Simulation summary

monoclinic HfO2 (space group P21/c), interstitial Ta by HSE06 (remark: a lower state may be missing; spin-orbit coupling matters here, and is left out; less sure for a partly filled d or f shell; the host's gap may be too narrow; this method missed its lab check) -> transition level ε(0/+) measured from the VBM 4.62 eV, transition level ε(0/+) measured down from the CBM 1.06 eV, transition level ε(-/0) measured from the VBM 5.02 eV, transition level ε(-/0) measured down from the CBM 0.67 eV
a-SiO2 (1 OH : 6 Si) with a single Cu interstitial, lowest-energy site per supercell, averaged over supercells by r2SCAN+rVV10 on r2SCAN geometries (remark: not checked against measurements; the glass is a bond-switching model) -> transition level ε(+/2+) measured from the VBM 0.53 eV, transition level ε(-/+) measured from the VBM 3.99 eV
fluorite ceria, N(O) defect by r2SCAN with HSE06 band edges (remark: r2SCAN misplaces the host's 4f levels; an unsure finite-size correction; the host's gap may be too narrow; this method missed its lab check) -> transition level ε(4+/5+) measured from the VBM 1.08 eV, transition level ε(4+/5+) measured down from the CBM 2.55 eV
zinc-blende Si0.5Ge0.5, Zn(i) defect, ordered alloy, total magnetic moment 1 μB for q = +1 and 0 μB for q = 0 by HISS (remark: this method missed its lab check) -> transition level ε(0/+) measured from the VBM 0.77 eV, transition level ε(0/+) measured down from the CBM 0.58 eV